Simulation summary

ordered Cd0.5Zn0.5O [P4/mmm, #123] was studied in PBE, where its calculated density equals 7.260 g/cm3, its mean nearest-neighbour (NN) spacing equals 2.285 angstrom, its cell parameter a equals 3.240 angstrom, its length of lattice vector c equals 4.570 angstrom and its avg. NN distance at the Zn site (6 neighbors) equals 2.289 angstrom.

Within PBEsol, ordered In0.5Ga0.25Al0.25N [P3m1, #156] is found to have a cell parameter a of 3.335 angstrom, a length of lattice vector c of 10.93 angstrom, a calculated density of 6.034 g/cm3 and a mean nearest-neighbour (NN) spacing of 1.993 angstrom.